First-principles data

Compound & System & Theory & Remark & Result \\
\hline
amorphous Ga-Zn-O with Ga:Zn = 5:1 & O atom (bonded to 2 Ga and 1 Zn; 2.71 Å from the defect) at an O vacancy holding one H (charge -1; as H on metal; the missing O was bonded to 3 Ga; nearest metals Ga at 1.6 Å, Ga at 2.1 Å, Ga at 2.2 Å, Zn at 3.2 Å and Ga at 3.6 Å) & r2SCAN & such values missed their lab check; a learned potential made the glass; metals trap two of the electrons & nuclear quadrupole coupling constant C_Q of ¹⁷O 5.79 MHz; quadrupole asymmetry parameter η 0.43 \\
amorphous Ga-Zn-O with Ga:Zn = 2:1 & O atom (bonded to 2 Ga and 1 Zn; 2.80 Å from the defect) at an O vacancy holding one H (charge +1; as H on metal; the missing O was bonded to 2 Ga and 1 Zn; nearest metals Ga at 2.1 Å, Zn at 2.4 Å, Ga at 2.5 Å, Ga at 2.6 Å and Zn at 3.2 Å) & HSE06 on r2SCAN geometries & such values missed their lab check; a learned potential made the glass & nuclear quadrupole coupling constant C_Q of ¹⁷O 6.01 MHz \\
amorphous Ga-Zn-O with Ga:Zn = 1:1 & O atom (bonded to 2 Ga and 2 Zn; 2.99 Å from the defect) at an O vacancy holding one H (charge -1; as H on metal; the missing O was bonded to 2 Ga and 1 Zn; nearest metals Ga at 1.9 Å, Zn at 2.1 Å, Ga at 2.6 Å, Zn at 3.0 Å and Zn at 3.1 Å) & HSE06 on r2SCAN geometries & such values missed their lab check; a learned potential made the glass; metals trap two of the electrons; the sign means little, as η is near 1 & nuclear quadrupole coupling constant C_Q of ¹⁷O 2.49 MHz \\
amorphous In-Ga-O with In:Ga = 1:5 & O atom (bonded to 1 In and 2 Ga at 1.88 to 2.14 Å), defect-free, quenched sample 7 & HSE06 on r2SCAN geometries & such values missed their lab check; a learned potential made the glass & nuclear quadrupole coupling constant C_Q of ¹⁷O 4.73 MHz \\
In-Ga-Zn oxide (amorphous, 1:4:1 metal atomic ratio) & O atom (bonded to 3 Ga at 1.83 to 1.97 Å) (the higher in coupling of 2 such), defect-free, quenched sample 7 & r2SCAN & such values missed their lab check; a learned potential made the glass & nuclear quadrupole coupling constant C_Q of ¹⁷O 5.52 MHz; quadrupole asymmetry parameter η 0.22 \\
amorphous In-Ga-Zn oxide (In:Ga:Zn = 1:3:6) & O atom (bonded to 1 Ga and 3 Zn; 3.49 Å from the defect) at interstitial H (charge -1; as a hydroxyl; nearest metals Zn at 2.5 Å, Ga at 2.5 Å, Zn at 2.5 Å, Ga at 2.7 Å and Zn at 3.0 Å) & r2SCAN & such values missed their lab check; a learned potential made the glass; metals trap two of the electrons, and in HSE06 such forms are almost never as stable as charge +1; includes a lasting rearrangement of the glass & nuclear quadrupole coupling constant C_Q of ¹⁷O 3.50 MHz; quadrupole asymmetry parameter η 0.65 \\
amorphous In-Ga-O with In:Ga = 2:1 & O atom (bonded to 4 In; 3.47 Å from the defect) at interstitial H (charge -1; as a hydroxyl; nearest metals In at 2.6 Å, In at 2.8 Å, In at 2.8 Å, In at 2.8 Å and Ga at 2.8 Å) & LAK on r2SCAN geometries & such values missed their lab check; a learned potential made the glass; metals trap two of the electrons, and in HSE06 such forms are almost never as stable as charge +1; includes a lasting rearrangement of the glass & nuclear quadrupole coupling constant C_Q of ¹⁷O 3.51 MHz \\
amorphous In-Zn oxide (In:Zn = 5:1) & O atom (bonded to 2 In and 2 Zn; 2.86 Å from the defect) at an O vacancy (charge +2; the missing O was bonded to 3 In; nearest metals In at 2.2 Å, In at 2.4 Å, In at 2.7 Å, Zn at 2.9 Å and In at 3.4 Å) & r2SCAN & such values missed their lab check; a learned potential made the glass & nuclear quadrupole coupling constant C_Q of ¹⁷O -4.22 MHz; quadrupole asymmetry parameter η 0.10 \\
amorphous In-Zn-O with In:Zn = 1:2 & O atom (bonded to 1 In and 2 Zn; 3.72 Å from the defect) at an O vacancy holding one H (charge +1; as H on metal; the missing O was bonded to 2 In and 2 Zn; nearest metals Zn at 1.9 Å, In at 2.1 Å, In at 2.2 Å, Zn at 2.7 Å and Zn at 3.4 Å) & HSE06 on r2SCAN geometries & such values missed their lab check; a learned potential made the glass; includes a lasting rearrangement of the glass & nuclear quadrupole coupling constant C_Q of ¹⁷O 4.63 MHz \\
In-Ga-Zn oxide (amorphous, 2:3:1 metal atomic ratio) & O atom (bonded to 1 In, 1 Ga and 1 Zn; 2.67 Å from the defect) at an O vacancy holding one H (charge +1; as H on metal; the missing O was bonded to 1 In, 2 Ga and 1 Zn; nearest metals Ga at 1.8 Å, Zn at 2.2 Å, In at 2.4 Å, Ga at 3.1 Å and Zn at 3.5 Å) & r2SCAN & such values missed their lab check; a learned potential made the glass; includes a lasting rearrangement of the glass & nuclear quadrupole coupling constant C_Q of ¹⁷O 5.34 MHz; quadrupole asymmetry parameter η 0.62 \\
amorphous In-Zn-O with In:Zn = 2:1 & O atom (bonded to 2 In and 2 Zn; 2.89 Å from the defect) at interstitial H (charge -1; as a hydroxyl; nearest metals Zn at 2.1 Å, Zn at 2.4 Å, In at 2.7 Å, In at 2.8 Å and In at 2.9 Å) & LAK on r2SCAN geometries & such values missed their lab check; a learned potential made the glass; it may ionize in a larger cell; metals trap two of the electrons, and in HSE06 such forms are almost never as stable as charge +1 & nuclear quadrupole coupling constant C_Q of ¹⁷O -1.63 MHz \\
In-Ga-Zn oxide (amorphous, 4:1:1 metal atomic ratio) & O atom (bonded to 3 In and 1 Zn; 2.81 Å from the defect) at an O vacancy (charge +2; the missing O was bonded to 2 In and 1 Ga; nearest metals Ga at 2.2 Å, In at 2.3 Å, In at 2.4 Å, Zn at 3.0 Å and In at 3.0 Å) & LAK on r2SCAN geometries & such values missed their lab check; a learned potential made the glass; includes a lasting rearrangement of the glass & nuclear quadrupole coupling constant C_Q of ¹⁷O -2.00 MHz \\
amorphous In-Ga-O with In:Ga = 3:1 & O atom (bonded to 3 In; to 4 In without the defect; 2.73 Å from the defect) at an O vacancy holding one H (charge -1; as H on metal; the missing O was bonded to 4 In; nearest metals In at 1.7 Å, In at 2.3 Å, In at 2.4 Å, In at 2.7 Å and In at 3.2 Å) & HSE06 on r2SCAN geometries & such values missed their lab check; a learned potential made the glass; it may ionize in a larger cell; metals trap two of the electrons, and in HSE06 such forms are almost never as stable as charge +1; the sign means little, as η is near 1 & nuclear quadrupole coupling constant C_Q of ¹⁷O -3.11 MHz \\
In-Ga-Zn oxide (amorphous, 3:2:1 metal atomic ratio) & O atom (bonded to 1 In and 2 Ga at 1.83 to 2.09 Å), defect-free, quenched sample 3 & HSE06 on r2SCAN geometries & such values missed their lab check; a learned potential made the glass & nuclear quadrupole coupling constant C_Q of ¹⁷O 4.58 MHz \\
amorphous In2O3 & O atom (bonded to 5 In at 2.13 to 2.54 Å), defect-free, quenched sample 5 & HSE06 on r2SCAN geometries & such values missed their lab check; a learned potential made the glass; the sign means little, as η is near 1 & nuclear quadrupole coupling constant C_Q of ¹⁷O 3.34 MHz \\
In-Ga-Zn oxide (amorphous, 5:1:6 metal atomic ratio) & O atom (bonded to 1 In and 3 Zn; 3.95 Å from the defect) at an O vacancy with one H 2.1 Å away (charge -1; as H on metal; the missing O was bonded to 2 In and 2 Zn; the metals nearest to the vacant site are In at 1.4 Å, Zn at 2.2 Å, Zn at 2.6 Å, Zn at 2.7 Å and In at 2.7 Å) & LAK on r2SCAN geometries & such values missed their lab check; a learned potential made the glass; the structure isn't a minimum in HSE06; it may ionize in a larger cell; metals trap two of the electrons, and in HSE06 such forms are almost never as stable as charge +1 & nuclear quadrupole coupling constant C_Q of ¹⁷O 2.29 MHz \\